Calculated properties

[r²SCAN] Mo4Nb [I4/m, No. 87], Hf at the Nb position (Hf_Nb), 1 in 5: density of states within about 0.4 eV of the Fermi level = 0.515 states/eV per atom
[r²SCAN] GeSi4C2 [Cm, No. 8], As at the Si position (As_Si) (site 5 of 8), 1 in 24: density of states within about 0.4 eV of the Fermi level = 0.171 states/eV per atom
[HSE06] AlFe6Si5 [Immm, No. 71]: density of states within about 0.4 eV of the Fermi level = 0.106 states/eV per atom
[r2SCAN+rVV10] MoTaSe3Te [Cm, No. 8]: density of states within about 0.4 eV of the Fermi level = 0.316 states/eV per atom
[MVS] ScSn3 [P63/mmc]: density of states within about 0.4 eV of the Fermi level = 0.562 states/eV per atom
[r2SCAN+rVV10] In3Ag8Au [P3m1, No. 156], Cd at the Ag position (Cd_Ag) (site 7 of 8), 1 in 32 (remark: doubtful): density of states within about 0.4 eV of the Fermi level = 0.230 states/eV per atom
[N12] VTa2 [P4/mmm, No. 123]: density of states within about 0.4 eV of the Fermi level = 1.482 states/eV per atom
[PBEsol] Cu2Ni3Y [P6/mmm, No. 191], Co at the Cu position (Co_Cu), 1 in 12: density of states within about 0.4 eV of the Fermi level = 0.833 states/eV per atom, spin polarisation near the Fermi level = -9.33 %, largest spin moment on one atom = 0.962 μB
[r²SCAN] CdPdLa [P31m, No. 157], Au at the Pd position (Au_Pd) (next to 3 Cd and 6 La), 1 in 9: density of states within about 0.4 eV of the Fermi level = 0.693 states/eV per atom
[PBEsol] tantalum digermanide [P3_212, No. 153], Bi at the Ge position (Bi_Ge), 1 in 18: density of states within about 0.4 eV of the Fermi level = 0.330 states/eV per atom
[PBEsol] Pd4Ca3Sr [P4/mmm, No. 123], neutral native Ca interstitial (Ca_i), 32-atom cell: density of states within about 0.4 eV of the Fermi level = 0.356 states/eV per atom
[PBEsol] Y2HfP3 [I4/mmm], neutral Hf vacancy, 30-atom cell: density of states within about 0.4 eV of the Fermi level = 0.180 states/eV per atom
[PBEsol] NiIr7 [Fm-3m, No. 225], Ru at the Ir position (Ru_Ir) (next to 12 Ir), 1 in 28: density of states within about 0.4 eV of the Fermi level = 1.115 states/eV per atom, spin polarisation near the Fermi level = 0.67 %, net spin moment of the cell = 8.231 μB, largest spin moment on one atom = 0.878 μB
[LDA] Al3CuTi2 [P3m1, No. 156], neutral Al vacancy defect (Vac_Al) (site 2 of 3), 24-atom cell: density of states within about 0.4 eV of the Fermi level = 0.711 states/eV per atom
[rMS-RPBEl] Pt5S4Se3Te3 [P1], neutral Pt vacancy (next to 2 S, 2 Se and 2 Te), 30-atom cell (remark: doubtful: the cell, or its vacuum, may be too small for this result): density of states within about 0.4 eV of the Fermi level = 0.220 states/eV per atom
[PBEsol] Pd4Sr2Ge3Si [P-4m2, No. 115]: density of states within about 0.4 eV of the Fermi level = 0.495 states/eV per atom
[r²SCAN] Pt3Nb2 [C2/m, No. 12]: density of states within about 0.4 eV of the Fermi level = 0.596 states/eV per atom
[r2SCAN+rVV10] Al3Ti2 [P4/m, No. 83], Ga at the Al position (Ga_Al) (next to 6 Al and 6 Ti), 1 in 24: density of states within about 0.4 eV of the Fermi level = 0.555 states/eV per atom
[PBEsol] Mn6Cr2Zr3Hf [R3m, No. 160]: density of states within about 0.4 eV of the Fermi level = 1.038 states/eV per atom, spin polarisation near the Fermi level = 18.57 %, largest spin moment on one atom = 0.969 μB, energy of mixing from Zr2CrMn3 and Hf2CrMn3 in the R-3m structure = 0.544 meV/atom
[GFN1-xTB (tight binding)] W2S3 [P2_1/m, No. 11]: density of states within about 0.4 eV of the Fermi level = 0.314 states/eV per atom
[LDA] Sn3Ta2S2Se8 [P3m1, No. 156]: density of states within about 0.4 eV of the Fermi level = 0.314 states/eV per atom
[PBEsol] CuAu2Y3Mg3 [P31m, No. 157], neutral Mg antisite on the Y site (Mg_Y), 27-atom cell: density of states within about 0.4 eV of the Fermi level = 0.736 states/eV per atom
[PBEsol] CuAuLaCa [F-43m, No. 216]: density of states within about 0.4 eV of the Fermi level = 0.666 states/eV per atom
[PBEsol] LaGe3 [R-3m]: density of states within about 0.4 eV of the Fermi level = 0.485 states/eV per atom
[rMS-RPBEl] Co4PtNi15 [P4/mmm], Ga substituting for Co (site 1 of 2), 25% Ga: density of states within about 0.4 eV of the Fermi level = 0.983 states/eV per atom, spin polarisation near the Fermi level = -60.07 %, net spin moment of the cell = 14.83 μB, largest spin moment on one atom = 1.906 μB
[r2SCAN+rVV10] Heusler SnNi2Nb, neutral Nb vacancy defect (Vac_Nb), 32-atom cell (remark: doubtful): density of states within about 0.4 eV of the Fermi level = 0.520 states/eV per atom
[r²SCAN] La4Mg3 [Cmmm, No. 65], Cd at the Mg position (Cd_Mg), 1 in 12: density of states within about 0.4 eV of the Fermi level = 1.296 states/eV per atom
[HISS] Sn2MoNbS8 [Pmm2, No. 25], neutral Mo antisite on the Sn site (Mo_Sn) (site 1 of 2), 24-atom cell: density of states within about 0.4 eV of the Fermi level = 0.232 states/eV per atom
[HSE12s] In5Sc3 [Cmmm, No. 65]: density of states within about 0.4 eV of the Fermi level = 0.477 states/eV per atom
[HSE06] Sc6As3SeS2 [C2/m, No. 12], neutral Sc antisite on the As site (Sc_As) (site 2 of 2), 36-atom cell: density of states within about 0.4 eV of the Fermi level = 0.398 states/eV per atom
[r2SCAN+rVV10] Cu3Au-type Pt3Mn, Ru at the Pt position (Ru_Pt), 1 in 24 (remark: doubtful): density of states within about 0.4 eV of the Fermi level = 0.684 states/eV per atom, spin polarisation near the Fermi level = 14.99 %, net spin moment of the cell = 33.22 μB, largest spin moment on one atom = 4.095 μB
[optB88-vdW] Sc3Te2Se2 [P-1]: density of states within about 0.4 eV of the Fermi level = 0.388 states/eV per atom